Calculated properties

formula; symmetry; case; theory; calculated energy band gap [eV]
TaW2; Cmmm; -; HSEsol; 0.00
Al3PAsSb; Cm; at 1.5 GPa; HSE06; 1.43
Ag4AsBa2Ca2P3; Cm; -; HSE06; 0.59
InTi2W; P4/mmm; -; HSE03+SOC; 0.00